Calculations on a freestanding sheet of Mo₂SeTe₃ (-0.5% uniaxial strain along a shortest lattice vector) with HSE06 yield a calculated direct gap Eg,dir of 1.662 eV. Calculations on Ca₂SeSO₆ [Pmn2₁] (+3.6% biaxial strain in the (001) plane) with MS2 yield a calculated direct gap Eg,dir of 4.779 eV.